First-principles data

With SCAN, we obtain for Si₇C (Pm) (cell parameters taken from Ge₇C) a D(E) averaged from about 0.2 eV below to about 0.2 eV above EF of 0.041 states/eV per atom.
With r2SCAN meta-GGA, we obtain for Ga₂TiMg (P4/mmm) ([001] axis strained by +1.6%, remaining dimensions unchanged) a D(E) averaged from about 0.2 eV below to about 0.2 eV above EF of 0.349 states/eV per atom, a Fermi-surface average of vF of 5.601 10⁵ m/s, an elastic strain energy of 2.374 meV/atom and a uniaxial stress σ (positive in tension) of 2.876 GPa.
With r2SCAN meta-GGA, we obtain for Mg₃GeN (Pm3̄m) a D(E) averaged from about 0.2 eV below to about 0.2 eV above EF of 0.555 states/eV per atom.
With MVS, we obtain for CrBaF₆ (R3̄m) (biaxially strained by -1% in the (0001) plane) a D(E) averaged from about 0.2 eV below to about 0.2 eV above EF of 0.837 states/eV per atom, a spin polarisation of the electronic states near the Fermi level of 100 % and a largest single-site spin moment (m_max) of 2.057 μ_B.